At the PBEsol on HSE06 geometries level, a regular Si-Si bond with added NH (charge 0; 1.4 Å into the Si from the interface; nearest its centre are N at 0.1 Å, H at 1.1 Å and Si at 1.7 Å) in a stack of SiO2 on Si(001) (model 2) (remark: atoms' shifts narrowly missed their lab check; one small model of the interface) shows an initial-state Si 2p binding-energy shift caused by the defect (one atom 3.9 Å from the defect's centre) of 0.16 eV, an initial-state O 1s binding-energy shift caused by the defect (one atom 4.2 Å from the defect's centre) of 0.02 eV, an initial-state Si 2p binding-energy shift caused by the defect (one atom 4.3 Å from the defect's centre) of -0.20 eV, an initial-state O 1s binding-energy shift caused by the defect (one atom 4.5 Å from the defect's centre) of 0.06 eV, an initial-state Si 2p binding-energy shift caused by the defect (one atom 4.6 Å from the defect's centre) of 0.08 eV and an initial-state Si 2p binding-energy shift caused by the defect (one atom 4.9 Å from the defect's centre) of -0.04 eV.